Simulation summary

clean m-ZrO2(-111), surface Zr atom (bonded to 6 O, and to O of the adsorbate; 0.9 Å below the adsorbate-free surface's top heavy atom; one of 2 alike) beside intact adsorbed CoCp(CO)2, coverage 0.75 per nm² by r2SCAN+rVV10 -> shortest bond length Zr-O 2.07 Å, longest bond length Zr-O 2.36 Å, bond length Zr-O (to the adsorbate) 2.16 Å